Simulation summary

formula	space group	system	theory	result
Th2N2Te	I4/mmm	-	r2SCAN+rVV10	bulk modulus 87 GPa
Ti2RhCu2Ge2Si2	P4/nmm	no spin	r2SCAN	density 6.64 g/cm³; cohesive energy 4.82 eV/atom; states at Fermi level 0.358 per eV per atom
monoclinic Al3Nb15Sn2	#10	-	r2SCAN	shear modulus 67 GPa; Young's modulus 178 GPa
trigonal Au2P2Th	#164	-	r2SCAN	net magnetic moment 0.00 μB per atom
cubic Co2SiZr	#225	-	r2SCAN	formation energy -0.54 eV per atom
orthorhombic CsNiO2	#64	-	r2SCAN	computed band gap 0.70 eV
monoclinic Cu2FPS4Sn	#14	-	r2SCAN+rVV10	formation energy -0.70 eV per atom
trigonal GeO12PdRu2Sm2	#149	-	r2SCAN+rVV10	volume 12.4 Å³ per atom
tetragonal O2V	#84	-	r2SCAN+U	shear modulus 71 GPa; Young's modulus 194 GPa
tetragonal CoSe2Zn	#115	-	r2SCAN+rVV10	bulk modulus 67 GPa
tetragonal CaN2Ti	#129	-	r2SCAN	formation energy -1.64 eV per atom
monoclinic GaLaO6W	#14	-	r2SCAN	density 7.05 g/cm³; energy above competing phases 90 meV/atom; cohesive energy 6.21 eV/atom
hexagonal BeOs3Si2Zr3	#189	-	r2SCAN	density 11.03 g/cm³; energy above competing phases -53 meV/atom; cohesive energy 6.91 eV/atom; states at Fermi level 0.19 per eV per atom
Ni4Cu	R-3m	-	PBEsol	volume 10.5 Å³ per atom
orthorhombic Se5Sr3Zr	#69	-	r2SCAN	computed band gap 1.71 eV
WMoB	P4/mbm	-	r2SCAN	bulk modulus 324 GPa
rhombohedral As2TeZr2	#166	-	r2SCAN+rVV10	density 6.55 g/cm³; energy above competing phases 37 meV/atom; cohesive energy 5.25 eV/atom; states at Fermi level 0.34 per eV per atom
cubic Be4P4Si	#215	-	r2SCAN	formation energy -0.25 eV per atom
monoclinic CuMn2O3	#8	-	HSE06	volume 12.2 Å³ per atom
triclinic Ca5Ge6O28SiTeZr3	#1	-	r2SCAN	formation energy -2.63 eV per atom
tetragonal BeMgTe2	#122	-	HSE06	volume 27.5 Å³ per atom
triclinic AgInTe4Zr	#1	-	r2SCAN+rVV10	net magnetic moment 0.00 μB per atom
SrBiMn2ScO3	I4mm	-	r2SCAN	volume 16.9 Å³ per atom
Sn4WSiO9	I-4	-	HSE06	computed band gap 3.39 eV
FeGaN2	I-42d	-	r2SCAN	bulk modulus 185 GPa
perovskite H3LiNi	-	-	r2SCAN	density 3.44 g/cm³; energy above competing phases -20 meV/atom; cohesive energy 2.93 eV/atom; states at Fermi level 0.14 per eV per atom
orthorhombic PbPd9(001) slab	#65	-	r2SCAN	surface energy 1.50 J/m²
trigonal B9N9Sb6Si2Te6Y2	#143	-	r2SCAN+D4	density 4.29 g/cm³; energy above competing phases 35 meV/atom
HfMoMn4	F-43m	-	r2SCAN	volume 14.9 Å³ per atom
cubic Co3CuIn2Ti2	#224	-	r2SCAN	density 8.19 g/cm³; energy above competing phases 42 meV/atom; cohesive energy 4.25 eV/atom; states at Fermi level 0.47 per eV per atom
tetragonal F6MgMn2	#136	start: HSE06	DFT (HSE06)	band gap of the HSE06 run from which G0W0 starts 5.16 eV
rhombohedral C2ILi3	#160	-	diffusion Monte Carlo on cohesion (with LDA's fixed nodes)	cohesive energy by diffusion Monte Carlo 3.99 eV per atom